{"compound": "the reaction Ni(CH2CHCH2)(Cp)* → Ni(CH2CHCH2)* + (Cp)* on Ni-terminated δ-Ni2Si(100) (axes b < a < c) precovered with 3.8 Cl per nm²", "system": "1.05 nm² cell", "method": "RPBE//rev-vdW-DF2", "remark": "the layer rearranges into a higher form than its reference, and a lower one may exist; close to its periodic image, so may depend on the cell's size; DFT didn't follow the whole path", "TS energy vs. gas-phase reactant [eV]": 0.58, "transition-state energy relative to that on the clean surface, both referenced to the gas phase [eV]": 1.68}
{"compound": "splitting of an acac ligand from adsorbed Ir(acac)3, giving adsorbed Ir(acac)2 and co-adsorbed acac, on the iridium (211) surface precovered with 5.5 NH per square nanometre", "system": "1.82 nm² cell, acac: acetylacetonate", "method": "RPBE//rev-vdW-DF2", "remark": "the layer rearranges into a higher form than its reference, and a lower one may exist; the search may have missed a lower arrangement of the layer; DFT didn't follow the whole path", "TS energy vs. gas-phase reactant [eV]": 4.12}
{"compound": "reaction chd* → cyclo[CH2CHCHCHCHCH]* + H* on Rh(111) precovered with 1.9 acac per nm²", "system": "1.57 nm² cell, acac: acetylacetonate, chd: 1,3-cyclohexadiene", "method": "r²SCAN+rVV10//rev-vdW-DF2", "remark": "the same calculation in rev-vdW-DF2 missed its lab check on clean surfaces' barriers; any barrier to entering the layer is left out; the slab's lower magnetic state isn't used", "TS energy vs. gas-phase reactant [eV]": -2.30}
{"compound": "reaction Ru(C6H6)(tmm)* → Ru(tmm)* + C6H6* on Ru(0001) precovered with 7.5 NH per nm²", "system": "1.59 nm² cell, tmm: trimethylenemethane", "method": "r²SCAN+rVV10//rev-vdW-DF2", "remark": "the same calculation in rev-vdW-DF2 missed its lab check on clean surfaces' barriers; the layer has a lower arrangement that the search missed; the path may rise further; any barrier to entering the layer is left out; only an estimate, as no saddle converged", "TS energy vs. gas-phase reactant [eV]": -0.25}
{"compound": "the reaction MoO2Br2* → MoOBr2* + O* on Mo(110) precovered with 10.7 NH per nm²", "system": "1.12 nm² cell", "method": "r²SCAN+rVV10//rev-vdW-DF2", "remark": "the same calculation in rev-vdW-DF2 missed its lab check on clean surfaces' barriers; the barrier may be far too high, as the path may not begin at the reactant's lowest pose; the layer rearranges into a higher form than its reference, and a lower one may exist", "TS energy vs. gas-phase reactant [eV]": -2.34, "transition-state energy relative to that on the clean surface, both referenced to the gas phase [eV]": 3.37}
{"compound": "reaction Cu(P(CH3)3)(Cp)* → Cu(P(CH3)3)* + (Cp)* on Al-terminated θ-CuAl2(001) precovered with 6.0 C2H5 per nm²", "system": "in-plane cell area 1.83 nm²", "method": "RPBE//rev-vdW-DF2", "remark": "the saddle has no imaginary mode on a rigid slab; the surface itself rearranges; the layer rearranges into a higher form than its reference, and a lower one may exist; the search may have missed a lower arrangement of the layer; getting through the layer probably has a higher barrier", "TS energy vs. gas-phase reactant [eV]": 4.66}
{"compound": "surface reaction Al(CH₃)₂Cl* → Al(CH₃)₂* + Cl* over NiAl(110) (Al/Ni termination) at a Me-amd coverage of 3.0 per nm²", "system": "1.64 nm² cell, Me-amd: N,N'-dimethylacetamidinate", "method": "RPBE//rev-vdW-DF2", "TS energy vs. gas-phase reactant [eV]": 3.34}
{"compound": "the reaction Co(CH2CHCH2)(CO)3* → Co(CH2CHCH)(CO)3* + H* on Co/Si-terminated CoSi(100) precovered with 6.4 Cl per nm²", "system": "1.56 nm² cell", "method": "optB88-vdW//rev-vdW-DF2", "remark": "the same calculation in rev-vdW-DF2 missed its lab check on clean surfaces' barriers; the barrier may be too high, as the path starts above the reactants' lowest state; the surface itself rearranges; the layer rearranges into a higher form than its reference, and a lower one may exist; any barrier to entering the layer is left out", "TS energy vs. gas-phase reactant [eV]": 0.05}